{"formula": "rhombohedral ordered Nb0.5Ta0.5C", "sg": "R-3m, No. 166", "xc": "PBE", "calculated density [g/cm3]": 11.02, "mean NN distance [Å]": 2.234, "a [Å]": 3.165, "c-axis length [Å]": 15.52, "average of the 6 shortest interatomic distances from the Ta site [Å]": 2.230}
{"formula": "trigonal Ta2SrBa3O9", "sg": "P-3m1, No. 164", "case": "-4.5% isotropic strain within the (0001) plane", "xc": "LDA", "calculated Eg (direct) [eV]": 3.187}
{"formula": "rhombohedral GaCrO3", "sg": "R32, No. 155", "case": "+0.75% isotropic strain within the (0001) plane", "xc": "PET-OMat-S (machine-learned potential)", "volume [Å³ per atom]": 10.3}
{"formula": "orthorhombic Sn3PbO8", "sg": "Cmmm, No. 65", "xc": "PBE", "ΔHf [eV atom⁻¹]": -1.23}
{"formula": "PtGa2", "sg": "P4/mmm", "xc": "r²SCAN", "D(E) averaged from about 0.2 eV below to about 0.2 eV above EF [states/eV per atom]": 0.365, "mean Fermi speed [10⁵ m/s]": 8.306}
{"formula": "trigonal AlBN2", "sg": "P3m1, No. 156", "case": "-0.8% isotropic strain within the (0001) plane", "xc": "PBE", "volume [Å³ per atom]": 8.3}
{"formula": "orthorhombic VNbN2", "sg": "Pmma, No. 51", "xc": "rev-vdW-DF2", "remark": "doubtful: it includes the strain energy of another functional's geometry", "ΔHf [eV atom⁻¹]": -1.32}
{"formula": "tin(II) oxide", "case": "sheet, uniaxial strain of +4% parallel to the shortest primitive vector, no Poisson relaxation", "xc": "PBE+D3(BJ)", "strain energy per atom [meV/atom]": 6.028, "uniaxial membrane stress (negative in compression) [N/m]": 1.368}
{"formula": "alpha-Sr3P2O8", "sg": "R-3m", "case": "-0.8% biaxial strain in the (0001) plane", "xc": "LDA", "directionally averaged hole effective mass (harmonic mean) [m0]": 1.788, "strain energy per atom [meV/atom]": 1.231, "avg. in-plane stress (+ = tension) [GPa]": -1.718}
{"formula": "hexagonal Y2SSe2", "sg": "P-6m2, No. 187", "xc": "PBEsol", "ΔHf [eV atom⁻¹]": -1.71}
{"formula": "monoclinic Ag4Pd3Pt2Fe3", "sg": "P2/m, No. 10", "xc": "EAM (force field)", "remark": "not the ground state", "bulk modulus B0 [GPa]": 172}
{"formula": "monoclinic ordered AgAsS1.5Te1.5", "sg": "Cm, No. 8", "case": "-0.5% isotropic strain within the (001) plane", "xc": "PBE", "D(E) averaged from about 0.2 eV below to about 0.2 eV above EF [states/eV per atom]": 0.366, "strain energy per atom [meV/atom]": 0.243, "avg. in-plane stress (+ = tension) [GPa]": -0.135}